Relaxed structures from a DFT study of these cases:
- interstitial C in ZrSi (Cmcm)
- interstitial C next to a vacancy of Zr in ZrSi (Cmcm)
- C on Si's site in ZrSi (Cmcm)

They can include metastable forms and reference structures, such as a clean host or a free molecule. Learned potentials proposed many of the starting structures, and made any amorphous part.

A periodic cell (CSi96Zr96), relaxed in r2SCAN:
193
Lattice="15.0778 0 0 -7.5389 9.945 -11.2806 -7.5389 9.945 11.2806" pbc="T T T"
Si 1.864 9.146 -10.334
Si 5.675 9.146 -10.334
Si -5.645 9.168 -10.336
Si -1.894 9.168 -10.336
Zr -3.769 8.497 -8.451
Zr -0.01 8.5 -8.458
Zr 3.769 8.506 -8.476
Zr 7.548 8.5 -8.458
Si 1.89 10.73 -8.483
Si 5.649 10.73 -8.483
Si -5.645 10.717 -8.449
Si -1.894 10.717 -8.449
Zr -1.886 6.415 -6.573
Zr 1.885 6.421 -6.595
Zr 5.654 6.421 -6.595
Zr 9.425 6.415 -6.573
Si -5.652 9.168 -6.572
Si -1.887 9.168 -6.572
Si 1.886 9.178 -6.593
Si 5.653 9.178 -6.593
Zr -7.541 11.39 -6.586
Zr -3.769 11.386 -6.565
Zr 0.002 11.39 -6.586
Zr 3.769 11.391 -6.6
Si -3.769 5.743 -4.687
Si 3.769 5.75 -4.721
Si 0.011 5.756 -4.71
Si 7.528 5.756 -4.71
Zr -3.769 8.499 -4.69
Zr 0.009 8.507 -4.705
Zr 3.769 8.509 -4.714
Zr 7.53 8.507 -4.705
Si -5.658 10.718 -4.694
Si -1.881 10.718 -4.694
Si 1.89 10.725 -4.711
Si 5.649 10.725 -4.711
Zr -9.429 13.476 -4.711
Zr -5.658 13.475 -4.693
Zr -1.881 13.475 -4.693
Zr 1.89 13.476 -4.711
Si -11.308 15.686 -4.711
Si -7.545 15.689 -4.701
Si -3.769 15.696 -4.688
Si 0.006 15.689 -4.701
Si 0.076 4.211 -2.858
Si 7.463 4.211 -2.858
Si 3.769 4.21 -2.835
Zr -1.874 6.384 -2.801
Zr 1.905 6.43 -2.835
Zr 5.634 6.43 -2.835
Zr 9.413 6.384 -2.801
Si -5.664 9.158 -2.817
Si -1.875 9.158 -2.817
Si 1.892 9.181 -2.827
Si 5.647 9.181 -2.827
Zr -7.546 11.387 -2.824
Zr -3.769 11.385 -2.815
Zr 0.007 11.387 -2.824
Zr 3.769 11.392 -2.826
Si -7.546 14.138 -2.821
Si -3.769 14.139 -2.815
Si 0.008 14.138 -2.821
Si 3.769 14.143 -2.826
Zr -9.429 16.356 -2.824
Zr -5.66 16.351 -2.817
Zr -1.879 16.351 -2.817
Zr 1.89 16.356 -2.824
Si 11.308 4.187 -2.687
C 11.308 3.046 -0.94
Zr -1.679 3.51 -0.94
Zr 1.915 3.528 -0.94
Zr 5.624 3.528 -0.94
Zr 9.218 3.51 -0.94
Si 0.059 5.763 -0.94
Si 3.769 5.751 -0.94
Si 7.48 5.763 -0.94
Si -3.769 5.897 -0.94
Zr -3.769 8.547 -0.94
Zr 0.018 8.507 -0.94
Zr 3.769 8.509 -0.94
Zr 7.521 8.507 -0.94
Si -5.666 10.724 -0.94
Si -1.873 10.724 -0.94
Si 1.89 10.722 -0.94
Si 5.649 10.722 -0.94
Zr -9.429 13.473 -0.94
Zr -5.657 13.474 -0.94
Zr -1.882 13.474 -0.94
Zr 1.89 13.473 -0.94
Si -11.308 15.686 -0.94
Si -7.547 15.681 -0.94
Si -3.769 15.694 -0.94
Si 0.008 15.681 -0.94
Zr -11.308 18.442 -0.94
Zr -7.559 18.429 -0.94
Zr 0.02 18.429 -0.94
Zr -3.769 18.457 -0.94
Zr 11.308 1.449 0.845
Si 11.308 4.187 0.807
Zr 0.024 1.444 0.947
Zr 3.769 1.443 0.947
Zr 7.515 1.444 0.947
Zr -1.874 6.384 0.921
Zr 9.413 6.384 0.921
Si -5.664 9.158 0.937
Si -1.875 9.158 0.937
Si 1.892 9.181 0.947
Si 5.647 9.181 0.947
Zr -7.546 11.387 0.944
Zr -3.769 11.385 0.935
Zr 0.007 11.387 0.944
Zr 3.769 11.392 0.946
Si -7.546 14.138 0.941
Si -3.769 14.139 0.934
Si 0.008 14.138 0.941
Si 3.769 14.143 0.945
Zr -9.429 16.356 0.944
Zr -5.66 16.351 0.936
Zr -1.879 16.351 0.936
Zr 1.89 16.356 0.944
Si 0.076 4.211 0.978
Si 3.769 4.21 0.955
Si 7.463 4.211 0.978
Zr 1.905 6.43 0.955
Zr 5.634 6.43 0.955
Zr -1.89 3.544 2.779
Zr 1.902 3.527 2.847
Zr 5.637 3.527 2.847
Zr 9.429 3.544 2.779
Si -3.769 5.743 2.807
Si 3.769 5.75 2.841
Si 0.011 5.756 2.83
Si 7.528 5.756 2.83
Zr -3.769 8.499 2.81
Zr 0.009 8.507 2.825
Zr 3.769 8.509 2.834
Zr 7.53 8.507 2.825
Si -5.658 10.718 2.814
Si -1.881 10.718 2.814
Si 1.89 10.725 2.831
Si 5.649 10.725 2.831
Zr -9.429 13.476 2.831
Zr -5.658 13.475 2.813
Zr -1.881 13.475 2.813
Zr 1.89 13.476 2.831
Si -11.308 15.686 2.831
Si -7.545 15.689 2.82
Si -3.769 15.696 2.808
Si 0.006 15.689 2.82
Si -0.004 4.195 4.7
Si 3.769 4.202 4.723
Si 7.543 4.195 4.7
Si 11.308 4.196 4.674
Zr -1.886 6.415 4.693
Zr 1.885 6.421 4.715
Zr 5.654 6.421 4.715
Zr 9.425 6.415 4.693
Si -5.652 9.168 4.692
Si -1.887 9.168 4.692
Si 1.886 9.178 4.713
Si 5.653 9.178 4.713
Zr -7.541 11.39 4.706
Zr -3.769 11.386 4.685
Zr 0.002 11.39 4.706
Zr 3.769 11.391 4.72
Si -7.543 14.14 4.7
Si -3.769 14.147 4.677
Si 0.004 14.14 4.7
Si 3.769 14.141 4.726
Zr -3.769 8.497 6.57
Zr -0.01 8.5 6.578
Zr 3.769 8.506 6.596
Zr 7.548 8.5 6.578
Si -5.645 10.717 6.568
Si -1.894 10.717 6.568
Si 1.89 10.73 6.603
Si 5.649 10.73 6.603
Zr -9.429 13.489 6.621
Zr -5.637 13.472 6.554
Zr -1.902 13.472 6.554
Zr 1.89 13.489 6.621
Si 1.864 9.146 8.454
Si 5.675 9.146 8.454
Si -5.645 9.168 8.456
Si -1.894 9.168 8.456
Zr -7.515 11.389 8.453
Zr -3.769 11.388 8.454
Zr -0.024 11.389 8.453
Zr 3.769 11.394 8.555
Si 1.792 10.642 10.341
Si 5.747 10.642 10.341
Si -5.639 10.711 10.341
Si -1.9 10.711 10.341

A periodic cell (CSi96Zr96), relaxed in r2SCAN:
193
Lattice="15.0778 0 0 -7.5389 9.945 -11.2806 -7.5389 9.945 11.2806" pbc="T T T"
Si -5.661 9.172 -10.343
Si -1.878 9.172 -10.343
Si 1.889 9.184 -10.301
Si 5.65 9.184 -10.301
Zr -3.769 8.505 -8.465
Si -5.653 10.72 -8.46
Si -1.886 10.72 -8.46
Zr -0.006 8.5 -8.449
Zr 3.769 8.507 -8.418
Zr 7.545 8.5 -8.449
Si 1.825 10.709 -8.377
Si 5.714 10.709 -8.377
Zr -1.882 6.417 -6.59
Zr 1.882 6.41 -6.57
Zr 5.657 6.41 -6.57
Zr 9.421 6.417 -6.59
Si -5.649 9.172 -6.576
Si -1.889 9.172 -6.576
Zr -7.514 11.392 -6.552
Zr -3.769 11.39 -6.581
Zr -0.025 11.392 -6.552
Si 1.873 9.157 -6.543
Si 5.666 9.157 -6.543
Zr 3.769 11.383 -6.544
Si -0.006 5.741 -4.699
Si 3.769 5.745 -4.692
Si 7.545 5.741 -4.699
Si -3.769 5.759 -4.729
Zr -3.769 8.502 -4.699
Zr -0.012 8.497 -4.688
Zr 3.769 8.5 -4.681
Zr 7.551 8.497 -4.688
Si -5.642 10.719 -4.689
Si -1.897 10.719 -4.689
Si 1.873 10.719 -4.677
Si 5.666 10.719 -4.677
Zr -9.418 13.475 -4.688
Zr -5.647 13.48 -4.696
Zr -1.892 13.48 -4.696
Zr 1.879 13.475 -4.688
Si -11.308 15.695 -4.691
Si -7.534 15.694 -4.697
Si -3.769 15.699 -4.708
Si -0.005 15.694 -4.697
Si 11.308 4.238 -2.872
Si -0.029 4.184 -2.81
Si 3.769 4.189 -2.816
Si 7.568 4.184 -2.81
Zr -1.893 6.408 -2.821
Zr 1.877 6.406 -2.814
Zr 5.662 6.406 -2.814
Zr 9.432 6.408 -2.821
Si -5.647 9.17 -2.815
Si -1.892 9.17 -2.815
Si 1.878 9.163 -2.81
Si 5.661 9.163 -2.81
Zr -7.529 11.391 -2.812
Zr -3.769 11.395 -2.814
Zr -0.01 11.391 -2.812
Zr 3.769 11.387 -2.812
Si -7.531 14.148 -2.816
Si -0.008 14.148 -2.816
Si 3.769 14.143 -2.814
Si -3.769 14.159 -2.817
Zr -9.419 16.365 -2.816
Zr -5.647 16.374 -2.824
Zr -1.891 16.374 -2.824
Zr 1.88 16.365 -2.816
C 11.308 1.511 -0.94
Zr -1.98 3.476 -0.94
Zr 1.876 3.526 -0.94
Zr 5.663 3.526 -0.94
Zr 9.519 3.476 -0.94
Si -3.769 5.745 -0.94
Si -0.011 5.745 -0.94
Si 3.769 5.741 -0.94
Si 7.55 5.745 -0.94
Zr -3.769 8.501 -0.94
Zr -0.009 8.498 -0.94
Zr 3.769 8.497 -0.94
Zr 7.548 8.498 -0.94
Si -5.649 10.723 -0.94
Si -1.89 10.723 -0.94
Si 1.88 10.721 -0.94
Si 5.659 10.721 -0.94
Zr -9.418 13.478 -0.94
Zr -5.647 13.485 -0.94
Zr -1.892 13.485 -0.94
Zr 1.879 13.478 -0.94
Si -11.308 15.697 -0.94
Si -7.53 15.702 -0.94
Si -3.769 15.722 -0.94
Si -0.009 15.702 -0.94
Zr -11.308 18.452 -0.94
Zr -7.515 18.453 -0.94
Zr -3.769 18.515 -0.94
Zr -0.024 18.453 -0.94
Zr -0.024 1.433 0.94
Zr 3.769 1.44 0.933
Zr 7.563 1.433 0.94
Si -0.029 4.184 0.93
Si 3.769 4.189 0.936
Si 7.568 4.184 0.93
Zr -1.893 6.408 0.941
Zr 1.877 6.406 0.934
Zr 5.662 6.406 0.934
Zr 9.432 6.408 0.941
Si -5.647 9.17 0.935
Si -1.892 9.17 0.935
Si 1.878 9.163 0.93
Si 5.661 9.163 0.93
Zr -7.529 11.391 0.932
Zr -3.769 11.395 0.934
Zr -0.01 11.391 0.932
Zr 3.769 11.387 0.932
Si -7.531 14.148 0.936
Si -0.008 14.148 0.936
Si 3.769 14.143 0.934
Si -3.769 14.159 0.937
Zr -9.419 16.365 0.935
Zr -5.647 16.374 0.943
Zr -1.891 16.374 0.943
Zr 1.88 16.365 0.935
Si 11.308 4.238 0.992
Zr 11.308 1.446 1.204
Zr -1.879 3.527 2.85
Zr 1.879 3.529 2.815
Zr 5.659 3.529 2.815
Zr 9.418 3.527 2.85
Si -0.006 5.741 2.819
Si 3.769 5.745 2.812
Si 7.545 5.741 2.819
Si -3.769 5.759 2.848
Zr -3.769 8.502 2.819
Zr -0.012 8.497 2.808
Zr 3.769 8.5 2.801
Zr 7.551 8.497 2.808
Si -5.642 10.719 2.809
Si -1.897 10.719 2.809
Si 1.873 10.719 2.797
Si 5.666 10.719 2.797
Zr -9.418 13.475 2.808
Zr -5.647 13.48 2.816
Zr -1.892 13.48 2.816
Zr 1.879 13.475 2.808
Si -11.308 15.695 2.811
Si -7.534 15.694 2.817
Si -3.769 15.699 2.828
Si -0.005 15.694 2.817
Si 0.006 4.197 4.709
Si 3.769 4.198 4.695
Si 7.533 4.197 4.709
Si 11.308 4.196 4.722
Zr -1.882 6.417 4.71
Zr 1.882 6.41 4.69
Zr 5.657 6.41 4.69
Zr 9.421 6.417 4.71
Si -5.649 9.172 4.696
Si -1.889 9.172 4.696
Si 1.873 9.157 4.663
Si 5.666 9.157 4.663
Zr -7.514 11.392 4.672
Zr -3.769 11.39 4.7
Zr -0.025 11.392 4.672
Zr 3.769 11.383 4.664
Si -7.533 14.142 4.691
Si -3.769 14.143 4.705
Si -0.006 14.142 4.691
Si 3.769 14.141 4.678
Zr 3.769 8.507 6.538
Si 1.825 10.709 6.497
Si 5.714 10.709 6.497
Zr -3.769 8.505 6.585
Zr -0.006 8.5 6.569
Zr 7.545 8.5 6.569
Si -5.653 10.72 6.58
Si -1.886 10.72 6.58
Zr -9.418 13.472 6.551
Zr -5.659 13.474 6.585
Zr -1.879 13.474 6.585
Zr 1.879 13.472 6.551
Zr 3.769 11.391 8.197
Si 1.889 9.184 8.421
Si 5.65 9.184 8.421
Si -5.661 9.172 8.463
Si -1.878 9.172 8.463
Zr -7.563 11.378 8.461
Zr -3.769 11.385 8.468
Zr 0.024 11.378 8.461
Si -5.672 10.725 10.341
Si -1.867 10.725 10.341
Si 1.937 10.729 10.341
Si 5.602 10.729 10.341

A periodic cell (CSi96Zr95), relaxed in r2SCAN:
192
Lattice="15.0778 0 0 -7.5389 9.945 -11.2806 -7.5389 9.945 11.2806" pbc="T T T"
Si -5.668 9.175 -10.351
Si 1.899 9.175 -10.351
Si 5.654 9.167 -10.358
Si -1.885 9.177 -10.342
Zr -3.778 8.51 -8.468
Zr 0.009 8.51 -8.468
Zr 3.778 8.507 -8.467
Zr 7.53 8.507 -8.467
Si -5.693 10.736 -8.483
Si -1.885 10.725 -8.467
Si 1.924 10.736 -8.483
Si 5.654 10.677 -8.42
Zr -1.885 6.41 -6.571
Zr 1.888 6.419 -6.586
Zr 5.654 6.409 -6.585
Zr 9.42 6.419 -6.586
Si -5.66 9.175 -6.589
Si -1.885 9.166 -6.589
Si 1.89 9.175 -6.589
Si 5.654 9.157 -6.562
Zr -7.538 11.39 -6.561
Zr -3.778 11.386 -6.594
Zr 0.009 11.386 -6.594
Zr 3.769 11.39 -6.561
Si -3.784 5.724 -4.688
Si 0.014 5.724 -4.688
Si 3.774 5.745 -4.708
Si 7.534 5.745 -4.708
Zr -3.771 8.496 -4.707
Zr 0.002 8.496 -4.707
Zr 3.768 8.501 -4.696
Zr 7.54 8.501 -4.696
Si -5.649 10.717 -4.698
Si -1.885 10.718 -4.712
Si 1.88 10.717 -4.698
Si 5.654 10.72 -4.688
Zr -9.424 13.478 -4.68
Zr -5.638 13.47 -4.686
Zr -1.885 13.473 -4.711
Zr 1.869 13.47 -4.686
Si -11.314 15.703 -4.683
Si -7.533 15.703 -4.683
Si -3.771 15.687 -4.708
Si 0.001 15.687 -4.708
Si -0.091 4.171 -2.764
Si 3.771 4.199 -2.826
Si 7.537 4.199 -2.826
Si 11.4 4.171 -2.764
Zr -1.885 6.42 -2.842
Zr 1.901 6.417 -2.829
Zr 5.654 6.417 -2.824
Zr 9.408 6.417 -2.829
Si -5.654 9.168 -2.823
Si -1.885 9.166 -2.826
Si 1.884 9.168 -2.823
Si 5.654 9.173 -2.817
Zr -7.536 11.391 -2.816
Zr -3.764 11.383 -2.821
Zr -0.006 11.383 -2.821
Zr 3.766 11.391 -2.816
Si -7.531 14.146 -2.808
Si -3.763 14.141 -2.819
Si -0.007 14.141 -2.819
Si 3.761 14.146 -2.808
Zr -1.885 16.344 -2.828
Zr -9.424 16.363 -2.812
Zr -5.645 16.365 -2.818
Zr 1.876 16.365 -2.818
Zr 1.896 3.546 -0.954
Zr 9.412 3.546 -0.954
Si -3.772 5.771 -0.988
Si 0.002 5.771 -0.988
Zr 5.654 3.536 -0.937
Si 3.772 5.748 -0.944
Si 7.537 5.748 -0.944
Zr -3.776 8.508 -0.945
Zr 0.007 8.508 -0.945
Zr 3.769 8.503 -0.939
Zr 7.539 8.503 -0.939
Si -5.651 10.718 -0.94
Si -1.885 10.713 -0.938
Si 1.882 10.718 -0.94
Si 5.654 10.724 -0.938
Zr -9.424 13.479 -0.936
Zr -5.649 13.473 -0.936
Zr -1.885 13.468 -0.938
Zr 1.88 13.473 -0.936
Si -11.313 15.7 -0.935
Si -7.534 15.7 -0.935
Si -3.765 15.684 -0.94
Si -0.004 15.684 -0.94
Zr -3.758 18.44 -0.945
Zr -0.011 18.44 -0.945
Zr -11.314 18.456 -0.939
Zr -7.533 18.456 -0.939
C -1.885 3.435 0.805
Si -0.138 4.152 0.822
Si 11.447 4.152 0.822
Zr 3.763 1.447 0.937
Zr 7.546 1.447 0.937
Zr -0.12 1.503 0.925
Zr 11.428 1.503 0.925
Si 3.752 4.194 0.936
Si 7.556 4.194 0.936
Zr -1.885 6.36 0.911
Zr 1.875 6.418 0.924
Zr 5.654 6.417 0.936
Zr 9.433 6.418 0.924
Si -1.885 9.146 0.934
Si -5.652 9.165 0.939
Si 1.882 9.165 0.939
Si 5.654 9.172 0.94
Zr -7.536 11.389 0.94
Zr -3.765 11.381 0.94
Zr -0.004 11.381 0.94
Zr 3.767 11.389 0.94
Si -7.536 14.146 0.942
Si -3.767 14.138 0.942
Si -0.003 14.138 0.942
Si 3.767 14.146 0.942
Zr -9.424 16.365 0.941
Zr -5.648 16.364 0.937
Zr -1.885 16.351 0.938
Zr 1.879 16.364 0.937
Zr 1.844 3.543 2.793
Zr 5.654 3.532 2.807
Zr 9.464 3.543 2.793
Si -3.766 5.712 2.809
Si -0.003 5.712 2.809
Si 3.762 5.745 2.811
Si 7.546 5.745 2.811
Zr -3.764 8.488 2.816
Zr -0.005 8.488 2.816
Zr 3.766 8.499 2.815
Zr 7.542 8.499 2.815
Si -5.649 10.714 2.817
Si -1.885 10.707 2.819
Si 1.88 10.714 2.817
Si 5.654 10.721 2.818
Zr -9.424 13.477 2.818
Zr -5.651 13.473 2.816
Zr -1.885 13.468 2.822
Zr 1.882 13.473 2.816
Si -11.31 15.699 2.82
Si -7.537 15.699 2.82
Si -3.768 15.688 2.819
Si -0.002 15.688 2.819
Zr -1.885 3.52 3.025
Si 3.762 4.192 4.687
Si 7.546 4.192 4.687
Zr -1.885 6.409 4.71
Zr 1.882 6.413 4.695
Zr 5.654 6.41 4.691
Zr 9.426 6.413 4.695
Si -5.649 9.17 4.699
Si -1.885 9.163 4.702
Si 1.879 9.17 4.699
Si 5.654 9.168 4.697
Zr -7.535 11.387 4.693
Zr -3.768 11.384 4.699
Zr -0.001 11.384 4.699
Zr 3.766 11.387 4.693
Si -7.532 14.145 4.697
Si -3.772 14.138 4.701
Si 0.003 14.138 4.701
Si 3.762 14.145 4.697
Si 0.044 4.205 4.752
Si 11.264 4.205 4.752
Zr -3.772 8.505 6.584
Zr 0.002 8.505 6.584
Zr 3.767 8.5 6.572
Zr 7.541 8.5 6.572
Si -5.655 10.723 6.58
Si -1.885 10.72 6.583
Si 1.886 10.723 6.58
Si 5.654 10.727 6.572
Zr -9.424 13.478 6.567
Zr -5.656 13.483 6.583
Zr -1.885 13.472 6.58
Zr 1.887 13.483 6.583
Si 5.654 9.139 8.44
Zr -7.539 11.37 8.44
Zr 3.769 11.37 8.44
Si -5.662 9.182 8.465
Si -1.885 9.174 8.464
Si 1.892 9.182 8.465
Zr -3.776 11.389 8.466
Zr 0.007 11.389 8.466
Si -1.885 10.729 10.341
Si 5.654 10.687 10.278
Si -5.692 10.748 10.353
Si 1.922 10.748 10.353

A periodic cell (CSi96Zr95), relaxed in r2SCAN:
192
Lattice="15.0778 0 0 -7.5389 9.945 -11.2806 -7.5389 9.945 11.2806" pbc="T T T"
Si 5.678 9.147 -10.358
Si -5.646 9.171 -10.342
Si -1.888 9.171 -10.336
Si 1.87 9.151 -10.337
Zr -3.767 8.498 -8.454
Zr -0.003 8.501 -8.458
Zr 3.778 8.508 -8.482
Zr 7.545 8.502 -8.465
Si -5.648 10.72 -8.458
Si -1.89 10.721 -8.453
Si 1.903 10.734 -8.492
Si 5.646 10.742 -8.495
Zr -1.882 6.414 -6.566
Zr 1.883 6.421 -6.587
Zr 5.655 6.417 -6.587
Zr 9.428 6.416 -6.575
Si -5.652 9.17 -6.58
Si -1.883 9.17 -6.577
Si 1.889 9.178 -6.595
Si 5.656 9.18 -6.599
Zr -7.541 11.389 -6.59
Zr -3.77 11.389 -6.575
Zr 0.011 11.39 -6.593
Zr 3.772 11.39 -6.6
Si -3.773 5.727 -4.675
Si 0.015 5.725 -4.679
Si 3.764 5.751 -4.709
Si 7.537 5.754 -4.703
Zr -3.767 8.5 -4.697
Zr 0.008 8.497 -4.704
Zr 3.771 8.509 -4.715
Zr 7.533 8.505 -4.706
Si -5.656 10.717 -4.699
Si -1.879 10.722 -4.702
Si 1.89 10.72 -4.711
Si 5.651 10.724 -4.712
Zr -9.426 13.478 -4.713
Zr -5.657 13.476 -4.698
Zr -1.88 13.477 -4.705
Zr 1.893 13.475 -4.713
Si -11.306 15.689 -4.71
Si -7.541 15.691 -4.705
Si -3.769 15.695 -4.696
Si 0.008 15.688 -4.707
Si -0.08 4.172 -2.757
Si 3.761 4.205 -2.826
Si 7.493 4.209 -2.843
Zr -1.879 6.414 -2.819
Zr 1.889 6.418 -2.817
Zr 5.639 6.428 -2.831
Zr 9.422 6.382 -2.798
Si -5.663 9.159 -2.821
Si -1.876 9.172 -2.819
Si 1.891 9.173 -2.826
Si 5.649 9.179 -2.827
Zr -7.544 11.389 -2.826
Zr -3.769 11.389 -2.82
Zr 0.008 11.386 -2.826
Zr 3.77 11.39 -2.826
Si -7.544 14.141 -2.824
Si -3.767 14.139 -2.819
Si 0.008 14.136 -2.826
Si 3.772 14.143 -2.825
Zr -1.877 16.344 -2.819
Zr -9.424 16.358 -2.824
Zr -5.656 16.352 -2.818
Zr 1.889 16.356 -2.823
Si 11.506 4.132 -2.562
C 11.459 3.012 -0.94
Zr 1.905 3.532 -0.94
Zr 5.634 3.532 -0.94
Zr 9.29 3.543 -0.94
Si -0.008 5.745 -0.94
Si 3.766 5.75 -0.94
Si 7.492 5.765 -0.94
Si -3.748 5.909 -0.94
Zr 0.018 8.511 -0.94
Zr 3.771 8.508 -0.94
Zr 7.525 8.509 -0.94
Zr -3.775 8.565 -0.94
Si -5.665 10.725 -0.94
Si -1.872 10.73 -0.94
Si 1.889 10.718 -0.94
Si 5.651 10.722 -0.94
Zr -9.425 13.474 -0.94
Zr -5.656 13.476 -0.94
Zr -1.881 13.473 -0.94
Zr 1.891 13.472 -0.94
Si -11.306 15.688 -0.94
Si -7.542 15.683 -0.94
Si -3.767 15.691 -0.94
Si 0.008 15.672 -0.94
Zr -11.303 18.443 -0.94
Zr -7.552 18.433 -0.94
Zr -3.764 18.448 -0.94
Zr 0.021 18.409 -0.94
Si 11.506 4.132 0.682
Zr 11.319 1.463 0.81
Zr 0.03 1.424 0.944
Zr 3.772 1.444 0.942
Zr 7.525 1.45 0.944
Si -0.08 4.172 0.877
Si 3.761 4.205 0.946
Zr -1.879 6.414 0.938
Zr 1.889 6.418 0.937
Zr 9.422 6.382 0.918
Si -5.663 9.159 0.941
Si -1.876 9.172 0.939
Si 1.891 9.173 0.946
Si 5.649 9.179 0.947
Zr -7.544 11.389 0.945
Zr -3.769 11.389 0.94
Zr 0.008 11.386 0.946
Zr 3.77 11.39 0.946
Si -7.544 14.141 0.944
Si -3.767 14.139 0.939
Si 0.008 14.136 0.946
Si 3.772 14.143 0.945
Zr -1.877 16.344 0.939
Zr -9.424 16.358 0.944
Zr -5.656 16.352 0.937
Zr 1.889 16.356 0.943
Si 7.493 4.209 0.963
Zr 5.639 6.428 0.951
Zr 9.465 3.553 2.749
Zr 1.883 3.538 2.818
Zr 5.644 3.533 2.833
Zr -1.893 3.551 2.798
Si -3.773 5.727 2.795
Si 0.015 5.725 2.799
Si 3.764 5.751 2.829
Si 7.537 5.754 2.823
Zr -3.767 8.5 2.816
Zr 0.008 8.497 2.823
Zr 3.771 8.509 2.835
Zr 7.533 8.505 2.826
Si -5.656 10.717 2.819
Si -1.879 10.722 2.822
Si 1.89 10.72 2.831
Si 5.651 10.724 2.832
Zr -9.426 13.478 2.833
Zr -5.657 13.476 2.818
Zr -1.88 13.477 2.825
Zr 1.893 13.475 2.833
Si -11.306 15.689 2.83
Si -7.541 15.691 2.825
Si -3.769 15.695 2.816
Si 0.008 15.688 2.827
Si 0.001 4.197 4.692
Si 3.762 4.199 4.704
Si 7.556 4.193 4.687
Si 11.306 4.2 4.674
Zr -1.882 6.414 4.686
Zr 1.883 6.421 4.707
Zr 5.655 6.417 4.707
Zr 9.428 6.416 4.695
Si -5.652 9.17 4.7
Si -1.883 9.17 4.697
Si 1.889 9.178 4.715
Si 5.656 9.18 4.719
Zr -7.541 11.389 4.709
Zr -3.77 11.389 4.695
Zr 0.011 11.39 4.713
Zr 3.772 11.39 4.72
Si -7.538 14.142 4.709
Si -3.777 14.144 4.696
Si 0.017 14.138 4.713
Si 3.767 14.145 4.726
Zr -3.767 8.498 6.574
Zr -0.003 8.501 6.578
Zr 3.778 8.508 6.602
Zr 7.545 8.502 6.585
Si -5.648 10.72 6.578
Si -1.89 10.721 6.573
Si 1.903 10.734 6.612
Si 5.646 10.742 6.615
Zr -9.432 13.496 6.603
Zr -5.656 13.483 6.583
Zr -1.894 13.478 6.568
Zr 1.926 13.498 6.652
Si 5.678 9.147 8.478
Si -5.646 9.171 8.462
Si -1.888 9.171 8.456
Si 1.87 9.151 8.457
Zr -7.509 11.369 8.457
Zr -3.767 11.389 8.459
Zr -0.014 11.395 8.457
Zr 3.78 11.408 8.591
Si -5.644 10.73 10.341
Si -1.893 10.717 10.341
Si 1.797 10.657 10.341
Si 5.757 10.697 10.341
